DFT results

compound  space group  system  functional  substitutional energy [eV]
nickel monoaluminide  I4₁/amd, no. 141  Ga substitutional on Al (Ga_Al), substituted fraction x = 1/18  PBEsol  0.35
La3Pt9AlB2  P-3m1  Lu substituting for La (6-fold site), 1 in 6  r2SCAN  0.27